alpha-SnO in P4/nmm, K on Sn's site next to interstitial H, charge 0, atom: K with 4 O at 2.60 to 2.79 Å, part of the defect by r2SCAN ΔSCF (remark: such values missed their lab check, which had only other elements) -> K 2p XPS chemical shift vs. K on the Sn site (q = -1) 0.48 eV, initial-state component of the K 2p XPS chemical shift, referenced to potassium substituting for tin in the -1 charge state 0.42 eV, final-state component of the K 2p CLS (vs. K_Sn with q = -1) 0.06 eV